Calculated properties

VCoSi (Pnma, no. 62), (100) surface, t_film = 6.0 Å
functional: DFT (PBE)
surface energy: 3.06 J/m2

Ba2N (R-3m, no. 166), (11-20) surface, t_film = 5.9 Å
functional: DFT (PBEsol)
surface energy: 0.39 J/m2

B1 MgO, (110) surface, t_film = 17.9 Å
functional: DFT-LDA
surface energy: 2.72 J/m2
lab value: MgO (Fm-3m): mean surface energy = 1.2 J/m² (approximate)

matlockite PbFCl (P4/nmm), (100) surface, 6.0 Å film
functional: DFT (PBE)
surface energy: 0.34 J/m2

Sc2O3 (R-3c, no. 167), (0001) surface, t_film = 9.4 Å
functional: DFT (PBEsol)
surface energy: 1.33 J/m2

YScInN3 (I4mm, no. 107), (110) surface, t_film = 4.7 Å
functional: SevenNet-0 (machine-learned potential)
surface energy: 0.81 J/m2

AlN (F-43m, no. 216), (110) surface, t_film = 18.6 Å
functional: r2SCAN meta-GGA
remark: doubtful: it includes the strain energy of another functional's geometry
surface energy: 2.53 J/m2

BaMoS3 (P6_3/mmc, no. 194), (10-10) surface, t_film = 17.3 Å
functional: DFT (PBEsol)
surface energy: 0.31 J/m2